{"formula": "hexagonal Sn₃GaHf₅", "sg": "P6₃/mcm, #193", "xc": "r2SCAN, with independent particles", "film's extinction coefficient k at 193 nm": 2.56, "film's refractive index n at 193 nm": 1.78}
{"formula": "orthorhombic Sn₃GaSr₄", "sg": "Amm2, #38", "xc": "r2SCAN, with independent particles", "film's extinction coefficient k at 193 nm": 1.66, "film's refractive index n at 193 nm": 1.09}
{"formula": "tetragonal MnSr₂SbO₆", "sg": "I4/m, #87", "xc": "r2SCAN+U with the gap of HSE06, with independent particles", "film's extinction coefficient k at 193 nm": 0.85, "film's refractive index n at 193 nm": 2.37}
{"formula": "orthorhombic VMg₂O₃", "sg": "Immm, #71", "xc": "r2SCAN+U with the gap of HSE06, with independent particles", "film's extinction coefficient k at 193 nm": 0.05, "film's refractive index n at 193 nm": 2.03}
{"formula": "VLuO₃ perovskite", "xc": "r2SCAN+U with the gap of HSE06, with independent particles", "film's extinction coefficient k at 193 nm": 0.38, "film's refractive index n at 193 nm": 2.48}
{"formula": "triclinic V₆Mg₁₁O₂₆", "sg": "P1̄, #2", "xc": "r2SCAN+U with the gap of HSE06, with independent particles", "film's extinction coefficient k at 193 nm": 0.84, "film's refractive index n at 193 nm": 2.21}
{"formula": "rhombohedral Al₄GaSb₅", "sg": "R3m, #160", "xc": "r2SCAN+rVV10 with the gap of HSE06, with independent particles", "film's extinction coefficient k at 193 nm": 2.57, "film's refractive index n at 193 nm": 0.95}
{"formula": "rhombohedral Ba₂N", "sg": "R3̄m, #166", "xc": "r2SCAN, with independent particles", "film's extinction coefficient k at 193 nm": 1.22, "film's refractive index n at 193 nm": 1.38}